1. AlCl2I* → AlClI* + Cl*, Al/Cu-terminated η2-CuAl(001), axes b < c < a: rev-vdW-DF2 (remark: the saddle is mainly another motion than the bond's breaking) stretched Al-Cl bond length in the TS geometry (bond breaking) 4.00 Å, imaginary frequency of the transition state (magnitude, rigid slab) 12 cm^-1, net charge on the adsorbate at the saddle point (Bader partitioning) -0.86 e, zero-point energy correction to the forward activation energy -0.02 eV